Pd2SeI2 (space group I41/amd) / optB86b-vdW (remark: the crystal is unstable) / ΔE<sub>rxn</sub> for decomposition yielding solid iodine -1.439 eV per I atom